Crystal, Symmetry, Case, Theory, Result
rhombohedral ordered BaS0.5Te0.5, R3m, -, PBEsol, atomic volume 48.6 Å3/atom
orthorhombic CsKAuBi, Ama2, -, PET-OMAD-S (machine-learned potential), GH 5.49 GPa; VRH Young's modulus 14.62 GPa; highest phonon frequency at q = 0 for the cell used in the calculation 151.9 1/cm; excess enthalpy over a mechanical mixture of Cmcm Cs2AuBi and Cmcm K2AuBi 11.89 meV atom⁻¹; Poisson's ratio (Voigt–Reuss–Hill average) 0.331; longitudinal sound velocity vl (polycrystalline) 1.866 km/s
trigonal ordered In0.25Al0.75N, P3m1, -, HSEsol, calculated minimum direct energy gap 2.534 eV
Al4BAs4Sb, R3m, on the lattice of Ga4BAs4Sb, r2SCAN, average nearest-neighbor distance 2.366 angstrom; mean distance d_avg of the 4 nearest atoms from the Al site 2.469 angstrom